First-principles data

formula; symmetry; theory; result
ScZrRh2; Fm-3m; PET-OMAD-S (machine-learned potential); "G_Hill 31.49 GPa; polycrystalline Young's modulus (Hill) 88.49 GPa; single-crystal elastic constant C11 173.8 GPa; single-crystal elastic constant C12 146.5 GPa; single-crystal elastic constant C44 54.59 GPa; VRH Poisson's ratio 0.405"
CuAgZnSiS4; I-4; PET-OMAD-S (machine-learned potential); "G_Hill 28.02 GPa; polycrystalline Young's modulus (Hill) 75.29 GPa; single-crystal elastic constant C11 102.4 GPa; single-crystal elastic constant C12 67.11 GPa; single-crystal elastic constant C13 68.93 GPa; single-crystal elastic constant C33 107.6 GPa"
Ta2Cu; Fmmm; PET-OMat-S (machine-learned potential); "G_Hill 60.13 GPa; polycrystalline Young's modulus (Hill) 161.5 GPa; VRH Poisson's ratio 0.343; longitudinal wave velocity of the polycrystalline aggregate 4.166 km/s; polycrystalline transverse sound velocity 2.037 km/s; θD from elastic constants 268.9 K"
Hf2ZrRu3Fe3Si3; Imm2; MACE-MPA-0 (machine-learned potential); "G_Hill 91.33 GPa; polycrystalline Young's modulus (Hill) 238.4 GPa; maximum zone-centre vibrational frequency of the computational cell 295.1 cm-1; energy of mixing ΔE_mix (reference states: ZrRuFeSi and HfRuFeSi, both in space group F-43m) -0.734 meV/atom; VRH Poisson's ratio 0.305; longitudinal wave velocity of the polycrystalline aggregate 5.723 km/s"
CdZn4S2Se3; R3m; MACE-MPA-0+D3(BJ) (machine-learned potential); "G_Hill 23.27 GPa; polycrystalline Young's modulus (Hill) 62.27 GPa; single-crystal elastic constant C11 102.2 GPa; single-crystal elastic constant C12 47.07 GPa; single-crystal elastic constant C13 39.88 GPa; single-crystal elastic constant C33 118.0 GPa"
Na2AgTlBr2Cl4; P1; DFT-PBEsol; "G_Hill 7.31 GPa; polycrystalline Young's modulus (Hill) 20.20 GPa; maximum zone-centre vibrational frequency of the computational cell 209.7 cm-1; energy of mixing ΔE_mix (reference states: Na2AgTlCl6 and Na2AgTlBr6, both in space group R3) 2.251 meV/atom; VRH Poisson's ratio 0.382; longitudinal wave velocity of the polycrystalline aggregate 3.020 km/s"
In3GaAl2As6; P3m1; MACE-MPA-0 (machine-learned potential); "G_Hill 23.95 GPa; polycrystalline Young's modulus (Hill) 63.14 GPa; single-crystal elastic constant C11 97.52 GPa; single-crystal elastic constant C12 41.03 GPa; single-crystal elastic constant C13 33.57 GPa; single-crystal elastic constant C33 109.0 GPa"
Li2ZnSnS3Se; P1; PET-MAD-S 1.6 (machine-learned potential); "G_Hill 19.98 GPa; polycrystalline Young's modulus (Hill) 51.51 GPa; VRH Poisson's ratio 0.289; longitudinal wave velocity of the polycrystalline aggregate 4.390 km/s; polycrystalline transverse sound velocity 2.392 km/s; θD from elastic constants 282.7 K"